{"formula": "a-InGaZnO4 model prepared by cooling at 3 K/ps", "case": "Ga atom (bonded to 4 O at 1.80 to 1.90 Å), quenched structure 7, no defects", "xc": "DFT (r2SCAN)", "remark": "such values missed their lab check; a learned potential made the glass", "⁷¹Ga quadrupolar coupling constant C_Q [MHz]": 18.1, "asymmetry η_Q of the quadrupole coupling tensor": 0.27}